Calculated properties

1. near-interface N_O in an a-HfO2/a-In2O3 stack, d_int = 5.5 Å (in a-In2O3, from interface #1): r2SCAN (remark: one site in one model; one charge is only metastable; the glass itself may hold the carrier; includes a wider rearrangement of the stack; an unsure charge correction; the same calculation in HSE06 missed its lab check) thermodynamic transition level ε(+7/+6) relative to the valence band maximum of amorphous In2O3 1.17 eV